bare anatase TiO2(101), ordered monolayer of the phosphonic acid C11H23O3P (R-PO(OH)2 → RPO3H* + H*, R = undec-10-enyl, H* on a surface anion) by r2SCAN+rVV10 on rev-vdW-DF2 geometries (remark: not checked against measurements; a small difference, which magnifies errors) → reaction energy per additional molecule as coverage goes from 2.58 to 3.45 nm⁻² (negative if favourable) -2.6 eV
bare Pt(111), ordered monolayer of the amine C12H27N (R-NH2 → RNH2*, R = dodecyl) by BEEF-vdW on rev-vdW-DF2 geometries (remark: not checked against measurements; a small difference, which magnifies errors) → reaction energy per additional molecule as coverage goes from 3.75 to 4.28 nm⁻² (negative if favourable) 0.2 eV, reaction energy per additional molecule as coverage goes from 4.28 to 5.00 nm⁻² (negative if favourable) -0.2 eV
pristine (10-10) face of AlN, ordered monolayer of the phosphonic acid C11H25O4P (R-PO(OH)2 → RPO3H* + H*, R = 11-hydroxyundecyl, H* on a surface anion) by BEEF-vdW on rev-vdW-DF2 geometries (remark: not checked against measurements; a small difference, which magnifies errors; at one density or more, protons moved, so the layer isn't quite the equation's product) → reaction energy per additional molecule as coverage goes from 2.59 to 3.24 nm⁻² (negative if favourable) -8.3 eV
clean wurtzite ZnO(10-10) slab, ordered monolayer of the carboxylic acid C12H24O3 (R-COOH → RCOO* + H*, R = 11-hydroxyundecyl, H* on a surface anion) by rev-vdW-DF2 (remark: not checked against measurements; a small difference, which magnifies errors) → reaction energy per additional molecule as coverage goes from 2.98 to 3.98 nm⁻² (negative if favourable) -2.1 eV, reaction energy per additional molecule as coverage goes from 3.98 to 4.47 nm⁻² (negative if favourable) -2.8 eV